Computed values

CHGNet 0.3.0 (machine-learned potential) run on Pt₄Co₃Fe₂(001) in C2/m, #12, 22.5 Å film finished: surface energy = 1.3 J/m²
LDA run on GaAuMg₂Se₄(100) in I4̄2m, #121, 5.9 Å film (remark: doubtful: it includes the strain energy of another functional's geometry) finished: surface energy = 0.7 J/m²
PET-OMat-S (machine-learned potential) run on Ni₂CoTiSi₂(001) in P2₁/m, #11, 13.9 Å film finished: surface energy = 2.4 J/m²
r2SCAN+SOC run on Pt₄YGe(001) in Pmma, #51, 20.5 Å film (remark: doubtful: it includes the strain energy of another functional's geometry) finished: surface energy = 1.0 J/m²